According to r2SCAN with HSE06's shift, amorphous aluminum germanium oxide (Al₀.₅₁Ge₀.₄₉O₁.₇₄₅) (remark: a learned potential made the glass) has a calculated Tauc gap energy ET of 4.50 eV and an index of refraction at 633 nm of 1.724.